compound & space group & theory & K$_0$ [GPa] \\
\hline
tetragonal Ca-Ru-Al compound CaRuAl$_2$ & P4/mmm, No. 123 & PET-OMAD-S (machine-learned potential) & 87 \\
Pd2NiSn & P4/mmm & PBEsol & 181 \\